PBEsol on HSE06 geometries predicts that a W–vacancy defect pair (W(In)–V(Ga)) in IGZO (space group P2/m) (Ga and Zn ordered in rows, charge -1, spin 1/2, on the In site with 6 O at a mean 2.19 Å, about C1 symmetry, nucleus: In with 6 O at 2.13 to 2.31 Å, 3.34 Å from the atom with the most spin) (remark: sensitive to the k-mesh; the isotropic part lacks core polarization) has a ¹¹⁵In isotropic hyperfine constant of 684 MHz and a b(¹¹⁵In) (A∥ = a + 2b) of 5.57 MHz.

r²SCAN on HSE06 geometries predicts that C on P's site next to a vacancy of P in zinc-blende InP (space group F-43m) (charge +1, spin 1/2, about Cs symmetry, nucleus: In with 4 P at 2.55 to 2.60 Å, 8.4 Å from the atom with the most spin, mean of 2 alike) (remark: this charge is never the stable one; rough, as it's sensitive to the k-mesh; the isotropic part lacks core polarization; in a test radical the isotropic part was over 25% off the all-electron value) has a ¹¹⁵In isotropic hyperfine constant of 32.3 MHz and a b(¹¹⁵In) (A∥ = a + 2b) of 1.79 MHz.